BaPt5Si2 (Immm, orthorhombic) by r²SCAN -> ΔH_f -0.82 eV per atom
Ti2NbTl (P4/mmm, tetragonal) by r²SCAN -> ΔH_f -0.06 eV per atom